DFT results

crystal & symmetry & system & functional & remark & result \\
\hline
Cu2ZnGeSe4 & I-4 & - & PBE+rVV10L & doubtful: the k-points may have missed a band edge, or a crossing of bands & calculated gap between the highest occupied and lowest unoccupied levels 0.032 eV \\
rhombohedral CdZn2In2O6 & R3m & neutral Zn(In) defect (5-fold site), cell size N_atoms = 44 & HSE06+D3(BJ) & - & calculated gap between the highest occupied and lowest unoccupied levels 1.324 eV; M_tot per cell 1 μ_B; highest spin moment of any atom 0.747 μ_B \\